Simulation summary

[DFT-PBEsol] VPd₅ (space group Cmmm, no. 65), (100) slab, 3.8 Å thin film: work function = 4.9 eV
[DFT-PBEsol] Sc₃CoCu₂ (space group Cmmm, no. 65), (010) slab, 6.7 Å thin film: work function = 3.6 eV
[N12] ScInAl, (11-20) slab, ~14 Å thick, outermost Al replaced by Ga: work function = 3.9 eV
[DFT-r2SCAN] Pd6Sn2Si (space group P-62m), (10-10) surface, 12.0 Å film: work function = 4.6 eV
[DFT-r2SCAN] Au₅Cu, (010) slab, t_film ≈ 8 Å, surface ∥ parent {11-20}_hex, Li replacing the outermost Au: work function = 2.9 eV
[DFT (LDA)] CoS₂Cl₂ (space group C2/m, no. 12), (001) slab, 13.9 Å thin film: work function = 5.7 eV
[BEEF-vdW] LaAlGe₂ (space group Cmcm, no. 63), (001) slab, 4.7 Å thin film: work function = 4.1 eV
[DFT-r2SCAN] RuCoNi₂ (space group R-3m, no. 166), (10-10) slab, 4.4 Å thin film (remark: doubtful): work function = 4.6 eV
[DFT-HSE06] ZrSb (space group Cmcm, no. 63), (010) slab, 5.2 Å thin film: work function = 4.7 eV
[DFT-HSE06] Sc₂Zr₃Ni₂ (space group C2/m, no. 12), (001) slab, 15.0 Å thin film: work function = 3.2 eV
[DFT-PBEsol] Hf₂TiS₆, neutral S vacancy in a sheet, 36-atom simulation cell (remark: doubtful): work function = 5.3 eV
[r²SCAN+SOC] YAg₈ (space group I4/mmm, no. 139), (100) slab, 8.8 Å thin film: work function = 4.3 eV